Computed values

parallel-plate capacitor of wurtzite-type Al0.67Sc0.33N(0001) with both Pt(111) plates grounded, 8 cation planes thick, ordered alloy with zigzag chains of the rarer cation, fcc Pt strained to fit the film, single domain, with 1/3 O added for each outermost cation at its top interface, polarized toward the top interface by PBEsol with a finer k-mesh on r²SCAN+rVV10 geometries (remark: not checked against measurements; an interface reacted; includes any change in the interface's reconstruction) → uncorrected oxygen incorporation energy at the stoichiometric interface with respect to O2 at 0 K -2.93 eV per O added
a shorted capacitor of wurtzite Al0.67Sc0.33N (0001) between Mo(110) electrodes, 8 cation planes thick, ordered alloy with zigzag chains of the rarer cation, bcc Mo strained to fit the film, single domain, with 1/3 O added for each outermost cation at its top interface, polarized toward the top interface by PBEsol on r²SCAN+rVV10 geometries (remark: not checked against measurements; an interface reacted; includes any change in the interface's reconstruction) → uncorrected oxygen incorporation energy at the stoichiometric interface with respect to O2 at 0 K -4.30 eV per O added